Calculated properties

At the r²SCAN+U level, monoclinic Ti3HfO5 in Cm, no. 8 shows a ρ of 6.51 g/cm3 and an energy relative to competing phases of 128 meV per atom.
At the r²SCAN+U+rVV10 level, BiCuNi2O6 in R3 shows a ρ of 7.56 g/cm3.
According to r²SCAN, orthorhombic FeWSi in Pnma, no. 62 (no spin) has a ρ of 11.96 g/cm3, a cohesion energy of 5.93 eV per atom and a density of states at the Fermi level of 0.287 per eV per atom.
At the r²SCAN+rVV10 level, monoclinic RuAg3Cl6 in C2, no. 5 shows a ρ of 4.70 g/cm3, an energy relative to competing phases of 21 meV per atom and a cohesion energy of 3.12 eV per atom.
According to r²SCAN, Y2BeSi2 in Amm2 has a ρ of 4.19 g/cm3, a cohesion energy of 5.04 eV per atom and a density of states at the Fermi level of 0.308 per eV per atom.
According to r²SCANh, Ti2MnNi4Sb4 in I-42m has a ρ of 7.22 g/cm3 and an energy relative to competing phases of 75 meV per atom.
According to r²SCAN, NaTlFeSc2S5 in P3m1 has a ρ of 4.17 g/cm3 and a cohesion energy of 4.59 eV per atom.
According to r²SCAN, hexagonal MoCoN2 in P6_3/mmc, no. 194 (no spin) has a ρ of 8.48 g/cm3, a cohesion energy of 5.23 eV per atom and a density of states at the Fermi level of 0.483 per eV per atom.
According to GGA-PBEsol, triclinic V11MnN6H2 in P1, no. 1 has a ρ of 6.34 g/cm3, an energy relative to competing phases of 45 meV per atom and a density of states at the Fermi level of 0.67 per eV per atom.
At the r²SCAN level, tetragonal GeSiO4 in I-4, no. 82 shows a ρ of 2.98 g/cm3, an energy relative to competing phases of 50 meV per atom and a cohesion energy of 5.69 eV per atom.
According to HSE, triclinic Re8Ca4SrBa3O24 in P1, no. 1 has a ρ of 5.62 g/cm3 and an energy relative to competing phases of 86 meV per atom.
According to r²SCAN, Ca3ScAlSb4 in P-4m2 has a ρ of 3.57 g/cm3, an energy relative to competing phases of 314 meV per atom, a cohesion energy of 3.40 eV per atom and a density of states at the Fermi level of 0.49 per eV per atom.
At the r²SCAN level, monoclinic Fe3N2S in Cc, no. 9 shows a ρ of 4.82 g/cm3, an energy relative to competing phases of 43 meV per atom and a cohesion energy of 4.66 eV per atom.
At the r²SCAN+U level, monoclinic MoCrF7 in P2_1, no. 4 shows a ρ of 3.77 g/cm3 and an energy relative to competing phases of 6 meV per atom.
According to r²SCAN, monoclinic TaCO4 in P2_1/c, no. 14 has a ρ of 5.47 g/cm3, an energy relative to competing phases of 58 meV per atom and a cohesion energy of 6.74 eV per atom.
According to r²SCAN, trigonal NiGe3 in P-3m1, no. 164 has a ρ of 6.53 g/cm3, an energy relative to competing phases of 58 meV per atom, a cohesion energy of 4.15 eV per atom and a density of states at the Fermi level of 0.25 per eV per atom.
At the r²SCAN level, rhombohedral SnAlPtIrHf2Li2 in R3m, no. 160 shows a ρ of 11.69 g/cm3, an energy relative to competing phases of 4 meV per atom and a cohesion energy of 5.33 eV per atom.
According to r²SCAN, monoclinic MoZn4N4 in P2_1, no. 4 has a ρ of 6.00 g/cm3, an energy relative to competing phases of 40 meV per atom, a cohesion energy of 3.69 eV per atom and a density of states at the Fermi level of 0.02 per eV per atom.
At the r²SCAN level, monoclinic CrFeMnCoN4 in Pc, no. 7 shows a ρ of 5.32 g/cm3, an energy relative to competing phases of 124 meV per atom, a cohesion energy of 4.71 eV per atom and a density of states at the Fermi level of 0.31 per eV per atom.
According to r²SCAN, Ca5Zr3Ge6SiTeO28 in P1 has a ρ of 5.07 g/cm3, an energy relative to competing phases of 32 meV per atom and a cohesion energy of 5.73 eV per atom.
According to r²SCAN, orthorhombic RhMo4B4 in Amm2, no. 38 has a ρ of 9.10 g/cm3, an energy relative to competing phases of 21 meV per atom, a cohesion energy of 6.33 eV per atom and a density of states at the Fermi level of 0.46 per eV per atom.
At the r²SCAN+rVV10 level, monoclinic Be2ZnSe3 in Cc, no. 9 shows a ρ of 4.74 g/cm3, an energy relative to competing phases of 12 meV per atom and a cohesion energy of 3.82 eV per atom.
At the r²SCAN+U level, YPtGaO5 in P212121 shows a ρ of 8.17 g/cm3.
According to r²SCAN, cubic Sn2IrRu3Fe2 in Pn-3m, no. 224 has a ρ of 11.76 g/cm3, an energy relative to competing phases of 4 meV per atom, a cohesion energy of 5.37 eV per atom and a density of states at the Fermi level of 0.20 per eV per atom.
At the r²SCAN level, orthorhombic ZrCuBa2N3 in Cmcm, no. 63 shows a ρ of 5.34 g/cm3, an energy relative to competing phases of 118 meV per atom, a cohesion energy of 4.97 eV per atom and a density of states at the Fermi level of 0.10 per eV per atom.
According to r²SCAN, LaHf4Mo2 in C2/m (no spin) has a ρ of 11.39 g/cm3, a cohesion energy of 5.82 eV per atom and a density of states at the Fermi level of 0.87 per eV per atom.
According to r²SCAN, tetragonal Nb2RuO6 in P4_2/mnm, no. 136 has a ρ of 6.16 g/cm3, an energy relative to competing phases of 65 meV per atom and a cohesion energy of 6.40 eV per atom.
According to r²SCAN, Li4AsN3 in Ibca has a ρ of 3.18 g/cm3, an energy relative to competing phases of -3 meV per atom and a cohesion energy of 3.49 eV per atom.
According to r²SCAN, AgRuTaO5 in P21/c has a ρ of 8.20 g/cm3, an energy relative to competing phases of 49 meV per atom, a cohesion energy of 5.71 eV per atom and a density of states at the Fermi level of 0.04 per eV per atom.
According to r²SCAN, monoclinic V2Rh3O10 in P2_1/c, no. 14 has a ρ of 6.23 g/cm3, a cohesion energy of 5.25 eV per atom and a density of states at the Fermi level of 0.338 per eV per atom.
At the r²SCAN+rVV10 level, trigonal AlY3Sb4 in P3m1, no. 156 (no spin) shows a ρ of 5.47 g/cm3, a cohesion energy of 4.53 eV per atom and a density of states at the Fermi level of 0.146 per eV per atom.
According to r²SCAN, Au2RuO6 in P21/m has a ρ of 6.52 g/cm3, an energy relative to competing phases of 75 meV per atom, a cohesion energy of 3.76 eV per atom and a density of states at the Fermi level of 0.11 per eV per atom.